DFT results

DFT-PBE run on zinc-blende cadmium telluride(110) surface, 7.0 Å film finished: CBM depth below vacuum = 3.8 eV; vs experiment: CdTe (zinc blende, F-43m): electron affinity = 4.28 eV (300 K)
DFT-HSE06 run on W2Mo2Se6TeS, sheet (remark: doubtful) finished: CBM depth below vacuum = 3.7 eV
HSE06@PBE run on stishovite (SiO2) (P42/mnm), (100) surface, 10.5 Å film finished: CBM depth below vacuum = 3.5 eV; vs experiment: SiO2 (phase not stated): electron affinity = 0.9 eV
PBE0@PBE run on trigonal CdZnSSe(11-20) surface (#156), 6.1 Å film finished: CBM depth below vacuum = 3.2 eV